crystal & case & functional & remark & domain wall width w_shear (FK model) [nm] \\
\hline
two parallel WSi2N4 layers sliding from AbBcBbA BcCaCcB to AbBcBbA CaAbAaC registry & under a normal load of 4 GPa, stacking sequence read from the bottom, uppercase = anion & r²SCAN+rVV10 & this method missed its lab check & 5.11 \\